| Formula | Symmetry | Case | Method | Remark | Result |
|---|---|---|---|---|---|
| Ta₄CrFe₃ | I4/mmm | I4/mmm order with 42% unlike pairs | PBEsol+DMFT | - | maximum PM-phase persistent d-shell moment 0.758 μ_B; maximum short-time (τ = 0) d-shell moment 1.816 μ_B; m*/m_band 1.785 |
| Pt2CoNiAl6 | Pm | +1.5% biaxial strain in the (001) plane | PBEsol | - | density of electronic states g(E) within roughly 0.2 eV on either side of the Fermi level 0.318 states/eV per atom; strain energy 5.677 meV atom⁻¹; average in-plane normal stress (+ tensile, − compressive) 4.138 GPa |
| GaAl₄As₅ | I-4m2 | +2% uniaxial strain along [110], other dimensions held | r2SCAN | - | calculated direct gap Eg,dir 1.729 eV |
| Cs₄Ca₄AsPSb₂ | Aem2 | at 1.5 GPa | HSE06 | - | calculated bandgap 2.4 eV |
| Sm₆O₆TeS₂ | P-31m | - | HSE06 | - | calculated bandgap 1.4 eV |
| MgMo₅Se₈ | F-43m | on the lattice of MgCr5Se8 | MVS | - | calculated bandgap 0.3 eV |
| PbMgSSe | R3m | R3m order with 50% unlike pairs | PBEsol | - | calculated bandgap 0.7 eV |
| Pb₇Se₃Te₄ | R-3m | +0.8% uniaxial strain along [0001] | HSE06 | - | calculated direct gap Eg,dir 1.041 eV |
| AgC₆F₅ | Cmcm | +2.25% shear strain between [001] and [100] | HSE06+D3 | - | calculated direct gap Eg,dir 4.687 eV; harmonic average of the effective mass of holes over crystal directions 1.025 m_e; strain energy 0.109 meV atom⁻¹; shear stress component 0.077 GPa |
| NaAlS2 | R-3m | - | DD-r²SCANH+SOC | - | calculated bandgap 2.6 eV |
| Ca₂NiPdO₆ | R-3 | R-3 order with 0% unlike pairs | CAM-B3LYP | doubtful: it includes the strain energy of another functional's geometry | relative energy vs. R3 ordering 6.313 meV atom⁻¹ |
| ScWNi | Imma | - | PBEsol | doubtful | average distance from each atom to its closest neighbor 2.674 angstrom; unit-cell parameter c 7.334 angstrom |
| CaAl₂Po₄ | I422 | - | TASK | - | electron effective mass m* 0.30 m_e |
| C₈H₆F₄ | P-1 | - | LDA | doubtful | harmonic average of the effective mass of holes over crystal directions 5.316 m_e |
| YCr4Cu3O12 | Im-3 | - | PBEsol | - | minimum optical phonon frequency ω_min at the Γ point (imaginary modes negative) 116.0 cm⁻¹ |
| LiNbIrAl | F-43m | - | HSE06 | - | calculated bandgap 0.7 eV |
| BaPb4Se5 | Immm | - | HSE06 | - | V/N 31 Å3/atom |
| C₉H₈BrNS | P-1 | - | r²SCANh | - | calculated bandgap 2.9 eV |
| SnPb₂Si₁₃ | P-42m | +1.2% biaxial strain in the (001) plane | HSE06 | - | calculated bandgap 0.4 eV |
| dolomite (CaMgC₂O₆) | - | +0.8% uniaxial strain along [11-20] | r2SCAN | doubtful: two programs disagree under PBEsol | harmonic average of the effective mass of holes over crystal directions 3.988 m_e |
| MoSi₃C₄ | Fmm2 | Aem2 order | HSE06 | - | largest local spin magnetic moment μ_spin 1.642 μ_B |
| Ti₄MnCu₃ | P4/mmm | - | PBEsol+DMFT | - | maximum PM-phase persistent d-shell moment 0.572 μ_B; maximum short-time (τ = 0) d-shell moment 1.832 μ_B; m*/m_band 1.430 |
| C₃H₉In | P4₂/n | - | PET-OMat-S+D3(BJ) (machine-learned potential) | without LO-TO splitting | highest phonon wavenumber at q = 0 (without LO–TO splitting) 3092 cm⁻¹ |
| La₃Co₂NiSn₃ | P-62m | - | MACE-MPA-0 (machine-learned potential) | - | V/N 22 Å3/atom |
| Rh₃Cu₅ | I-4m2 | - | PET-OMat-S (machine-learned potential) | - | shear modulus (VRH average) 56.53 GPa; Hill-averaged Young's modulus 152.6 GPa; elastic stiffness c11 202.8 GPa; elastic stiffness c12 154.2 GPa; elastic stiffness c13 148.7 GPa; elastic stiffness c33 216.0 GPa |
| InGa₂Te₃ | C2/m | - | PET-OMAD-S+D3(BJ) (machine-learned potential) | - | minimum optical phonon frequency ω_min at the Γ point (imaginary modes negative) 31.76 cm⁻¹ |
| RuCu₃Al₆ | P3m1 | - | r2SCAN | - | density 5.078 g/cm3; average distance from each atom to its closest neighbor 2.474 angstrom; a 4.123 angstrom; unit-cell parameter c 10.08 angstrom; mean Ru-site bond distance (CN = 11) 2.601 angstrom |
| Sr₃MgFe₂O₉ | P-3m1 | -3% biaxial strain in the (0001) plane | vdW-DF-C09 | - | net magnetization 0.0 Bohr magnetons per atom |
| Ni3Ag7 | C2/m | - | PET-OMat-S (machine-learned potential) | - | bulk modulus B 109 GPa |
| C₄H₈N₂O₂Se | P-1 | -3% uniaxial strain along [010] | HSE06+D3 | - | distance from selenium to the furthest atom in its first coordination sphere 1.930 angstrom; mean ε_trans 1.035 % |
| ScMnAu₂ | P4/mmm | - | r2SCAN | not the ground state | ΔHf -0.6 eV/atom |
| Cd₅MgSe₄Te₂ | P3m1 | +1.6% uniaxial strain along [11-20] | HSE06 | - | calculated bandgap 1.0 eV |